First-principles data

formula	case	theory	angle of its flight from the normal (as the SiO(ClH) comes clear) [degrees]	kinetic energy of its lateral motion (as the SiO(ClH) comes clear) [eV]	kinetic energy of its rotation and vibration (as the SiO(ClH) comes clear) [eV]	kinetic energy of the slab (as the SiO(ClH) comes clear) [eV]	largest displacement in the slab (as the SiO(ClH) comes clear) [Å]
α-quartz SiO2(0001) with 9.7 geminal silanol groups per nm², after substitution of Cl for OH at 6.3 per nm²	recoil ejection of SiCl2 from the surface, single 27.9 eV recoil event, entire SiCl2 fragment knocked perpendicularly away from the surface, initially held by 2 Si–O bonds with its Si atom 3.86 Å lower than the highest atom, lateral cell area 1.44 nm², 0 K	r²SCAN molecular dynamics	20	0.05	0.43	4.49	1.56